DFT results

DD-PBE0 gives interstitial H in amorphous In-Sn-Zn oxide (In:Sn:Zn = 3:1:2) (Fermi level at the conduction band minimum, against ½H2) (remark: a learned potential made the glass; not checked against measurements; some of its traps are shallow in r2SCAN, and may ionise in a larger cell) a σ of the defect formation energy E^f over all sampled sites for q = -1 of 0.24 eV.
DD-PBE0 gives amorphous indium hafnium oxide (In:Hf = 5:1 in atomic ratio) with interstitial hydrogen (EF at the CBM, referenced to ½H₂) (remark: a learned potential made the glass; not checked against measurements) a σ of the defect formation energy E^f over all sampled sites for q = +1 of 0.17 eV and a width (standard deviation) of the distribution of formation energies over sites for charge -1 (hydride centers only at -1) of 0.31 eV.
HSE06 (relaxed in HSE06) predicts that an O vacancy capturing one H in amorphous In-Sn-O (In:Sn = 5:1) (n-type limit (EF at the CBM), references ½O₂ and ½H₂) (remark: a learned potential made the glass; not checked against measurements) has a σ of the defect formation energy E^f over all sampled sites for q = +1 of 0.47 eV.
DD-PBE0 gives the O-site Cl dopant in amorphous InGaZnO (In/Ga/Zn = 1/1/2) (n-type limit (EF at the CBM), references ½Cl₂ and ½O₂) (remark: a learned potential made the glass; not checked against measurements) a σ of the defect formation energy E^f over all sampled sites for q = +1 of 0.49 eV.